DFT results

[DFT-PBEsol] NbRuCuAl [Pmmm], neutral Ru vacancy, 32-atom cell: density of states within about 0.4 eV of the Fermi level = 0.600 states/eV per atom
[DFT-PBE] tetragonal Fe2PtNi9 [P4/mmm], Cu_{Ni} defect (site 1 of 4), 11.1% Cu: density of states within about 0.4 eV of the Fermi level = 0.997 states/eV per atom, spin polarisation near the Fermi level = -52.86 %, net spin moment of the cell = 10.61 μB, largest spin moment on one atom = 2.793 μB
[DFT-PBEsol] Pd3IrCo12 [P-6m2]: density of states within about 0.4 eV of the Fermi level = 1.005 states/eV per atom, spin polarisation near the Fermi level = -47.59 %, largest spin moment on one atom = 1.826 μB, energy of mixing from IrCo3 and PdCo3 in the P-6m2 structure = 16.07 meV/atom
[DFT-PBE] Lu8Te [P-62m], W substituting for Lu (13-fold site), 1 in 24: density of states within about 0.4 eV of the Fermi level = 1.008 states/eV per atom
[DFT (LDA)] Ti4O5 [I4/m]: density of states within about 0.4 eV of the Fermi level = 0.438 states/eV per atom
[DFT-PBEsol] Cu2Al3 [I4/mmm], Si substituting for Al (next to 8 Al and 4 Cu), 1 in 15: density of states within about 0.4 eV of the Fermi level = 0.323 states/eV per atom
[revTPSS] trigonal Mo3CrCN3 [P3m1], O_{C} defect, 1 in 4: density of states within about 0.4 eV of the Fermi level = 0.479 states/eV per atom
[r2SCAN+SOC] Mo, H_{i}^{0} defect, 32-atom cell: density of states within about 0.4 eV of the Fermi level = 0.607 states/eV per atom
[DFT-r2SCAN] o-ZrRuP: density of states within about 0.4 eV of the Fermi level = 0.513 states/eV per atom
[PW91] PtIr3Ge2Si2 [Pm]: density of states within about 0.4 eV of the Fermi level = 0.299 states/eV per atom
[DFT-PBE] orthorhombic Pd2Si [Pnma], Cd_{Pd} defect (4-fold site), 1 in 16: density of states within about 0.4 eV of the Fermi level = 0.243 states/eV per atom
[DFT-r2SCAN] monoclinic TiNb2TaC4 [P2/m]: density of states within about 0.4 eV of the Fermi level = 0.324 states/eV per atom